Computed values

| crystal | case | method | remark | result |
|---|---|---|---|---|
| gaseous SiCl2(NiPr2) | name: dichloro(diisopropylamido)silicon | ωB97M-V//ωB97X-D3(BJ) | not checked against measurements | vertical ionization energy 7.45 eV; adiabatic ionization potential 6.29 eV; vertical electron affinity 1.18 eV; adiabatic electron affinity (AEA) 2.43 eV; vertical detachment energy (VDE) of the anion 3.24 eV |
| gaseous ZrCl(NH2) | name: amidochlorozirconium | CCSD(T)//ωB97X-D3(BJ) | not checked against measurements; a ground state's spin is unsure | vertical ionization energy 6.83 eV; adiabatic ionization potential 6.57 eV; vertical electron affinity 0.99 eV; adiabatic electron affinity (AEA) 1.13 eV |
| gaseous IrF | name: iridium monofluoride | ωB97M-V//ωB97X-D3(BJ) | not checked against measurements; includes a large, rough spin-orbit shift | vertical ionization energy 9.39 eV; adiabatic ionization potential 9.34 eV; vertical electron affinity 1.42 eV; adiabatic electron affinity (AEA) 1.61 eV; vertical detachment energy (VDE) of the anion 1.85 eV |
| gaseous AlBr | name: aluminium monobromide | PBE0-D3(BJ)//ωB97X-D3(BJ) | - | vertical ionization energy 9.03 eV; adiabatic ionization potential 8.95 eV |
| gaseous AlPhCl2 | name: dichloro(phenyl)aluminium | ωB97M-V//ωB97X-D3(BJ) | not checked against measurements | vertical ionization energy 9.46 eV; adiabatic ionization potential 9.13 eV; adiabatic electron affinity (AEA) 0.84 eV; vertical detachment energy (VDE) of the anion 1.94 eV |
| gaseous AgO | name: silver monoxide | ωB97M-V//ωB97X-D3(BJ) | not checked against measurements | vertical ionization energy 9.01 eV; adiabatic ionization potential 8.81 eV; vertical electron affinity 1.11 eV; vertical detachment energy (VDE) of the anion 1.21 eV |
| gaseous S(OH)2 | name: dihydroxosulfur | PBE0-D3(BJ)//ωB97X-D3(BJ) | not checked against measurements | vertical ionization energy 9.23 eV; adiabatic ionization potential 8.69 eV |
| gaseous Si3H8 | name: trisilane | ωB97M-V//ωB97X-D3(BJ) | - | vertical ionization energy 9.98 eV; adiabatic ionization potential 9.12 eV |